With r2SCAN, we obtain for orthorhombic TaO(AsO4) [Pnma, No. 62] a first-neighbor distance r(As–O) of 1.66 Å and a first-neighbor distance r(Ta–O) of 1.90 Å.
Calculations on triclinic GaPSeS3 [P1, No. 1] with r2SCAN yield a first-neighbor distance r(P–S) of 2.05 Å, a first-neighbor distance r(P–Se) of 2.21 Å and a first-neighbor distance r(Ga–S) of 2.30 Å.